{"formula": "low-density amorphous InGaZnO4 (5.24 g/cm³)", "case": "In atom (with a share of the trapped electrons; neighbours O at 2.27, 2.41 and 2.46 Å; nearest metal Ga at 3.30 Å; 2.51 Å from the defect) at interstitial H (charge -1; as a hydroxyl; nearest metals Zn at 2.5 Å, In at 2.5 Å, In at 2.6 Å, Zn at 2.6 Å and In at 3.6 Å)", "xc": "DFT (r2SCAN)", "remark": "a learned potential made the glass; metals trap two of the electrons, and in HSE06 such forms are almost never as stable as charge +1; includes a lasting rearrangement of the glass", "gain of s electrons in the atom's sphere (relative to the same atom without the defect)": 0.42}